First-principles data

GW (G0W0@PBE) gives alpha-LiAlO2 (space group R-3m) (+1.5% biaxial strain in the (0001) plane) a theoretical band gap of 8.78 eV.

DFT-LDA gives Pt3NiGe2Si2 (space group Pm) (-1.5% biaxial strain in the (001) plane) a theoretical band gap of 0.00 eV.